Simulation summary

| crystal | symmetry | system | functional | average volume per atom [A^3/atom] |
|---|---|---|---|---|
| Mn2C | Pnnm | spins 90° spiral | DFT-PBEsol | 9.0 |
| Fe4As3PSe4 | P1 | P1 order with 40% unlike pairs | MACE-MPA-0 (machine-learned potential) | 15.4 |
| BiGeIn3 | P2_1/m | - | DFT-r2SCAN | 26.8 |
| Al2AsGa2Sb3 | Fmm2 | - | r2SCANh | 27.3 |